Calculated properties

| Crystal | Symmetry | Method | Wavenumber of the most intense infrared band [cm⁻¹] | IIR of the strongest band [km/mol] | Total infrared absorption intensity [km/mol] | Highest polar LO phonon frequency [cm⁻¹] |
|---|---|---|---|---|---|---|
| NaBaIrH6 | F-43m | r²SCAN | 1667 | 5511 | 6144 | 1734 |